| Formula | Space group | System | Method | Result |
|---|---|---|---|---|
| orthorhombic Ni₂CuAl₃ | Cmmm | - | HISS | cell volume per atom 12 Å³/atom |
| monoclinic Cd₃Zn₂Se₄Te | Cm | - | r2SCAN meta-GGA | heat of formation -0.7 eV/atom |
| tetragonal B₂PAs | I4̄2d | -4.5% uniaxial strain along [110], other dimensions held | r2SCAN meta-GGA | calculated minimum vertical band gap 0.923 eV |
| HfTa2N | P4/nmm | - | MACE-MPA-0 (machine-learned potential) | heat of formation -0.9 eV/atom |
| orthorhombic InSnF₅ | Immm | -1.5% biaxial strain in the (001) plane | r2SCAN+SOC | strain energy 3.159 meV/atom; mean in-plane stress σ∥ (positive = tensile) -1.720 GPa |
| InAl5N6 | P31m | - | r2SCAN+D3(BJ) | heat of formation -1.4 eV/atom |
| KCdSbCl6 | P312 | -3% biaxial strain in the (0001) plane, other dimensions held | SevenNet-0+D3(BJ) (machine-learned potential) | strain energy 9.693 meV/atom; mean in-plane stress σ∥ (positive = tensile) -1.837 GPa |
| BaCdF4 | Cmcm | on the lattice of BaMgF4 | RS-DDH | calculated Eg 7.9 eV |
| orthorhombic ordered In₀.₇₅Ga₀.₂₅Te | Cmcm | - | HSE06 hybrid DFT | calculated minimum vertical band gap 0.437 eV |
| tetragonal LuMo₅ | P4/mmm | - | DFT (PBEsol) | c33 287.3 GPa; c44 82.94 GPa; ν_VRH 0.293; polycrystalline longitudinal sound velocity 5.386 km/s; polycrystalline transverse sound velocity 2.916 km/s; Debye temperature derived from elastic moduli 380.1 K |
| orthorhombic ordered NbAs₀.₁₂₅P₀.₈₇₅ | Cmm2 | - | MACE-MPA-0 (machine-learned potential) | arithmetic mean of the Voigt and Reuss shear moduli 106.3 GPa; E_VRH 271.6 GPa; ν_VRH 0.277; polycrystalline longitudinal sound velocity 7.116 km/s; polycrystalline transverse sound velocity 3.952 km/s; Debye temperature derived from elastic moduli 522.5 K |
| SnGe3S2Se2 | R3m | -1.5% biaxial strain in the (0001) plane | PET-OMat-S (machine-learned potential) | cell volume per atom 24 Å³/atom |